DFT results

According to DD-PBE0 on HSE06 geometries, S on C's site next to interstitial C in C in Fd-3m (charge +1, spin 1/2, about C1 symmetry, nucleus: C with 3 C at 1.33 to 1.44 Å, part of the defect and with the most spin) has an isotropic ¹³C hyperfine coupling constant of 80.1 MHz, a dipolar ¹³C hyperfine coupling constant T (A∥ = a<sub>iso</sub> + 2T) of 78.0 MHz and an atomic spin population (Voronoi partitioning) of 0.645 electrons.
At the DD-PBE0 on HSE06 geometries level, gold at the silicon position in 4H-carborundum (4H polytype, charge 0, spin 3/2, on the hexagonal site of Si, about C3v symmetry, nucleus: C with 3 Si at 1.85 to 1.86 Å and 1 Au at 2.12 Å, 2.12 Å from the atom with the most spin, mean of 3 alike) shows an isotropic ¹³C hyperfine coupling constant of 10.2 MHz, a dipolar ¹³C hyperfine coupling constant T (A∥ = a<sub>iso</sub> + 2T) of 10.4 MHz and an atomic spin population (Voronoi partitioning) of 0.386 electrons.